When cyclo[C(CCH)CCHCHCH] adsorbed on Rh(211) is calculated with rev-vdW-DF2, the shortest interfacial C–Rh bond, adsorbate C to surface Rh is 1.98 Å and the maximum C–C bond distance in the adsorbate is 1.47 Å.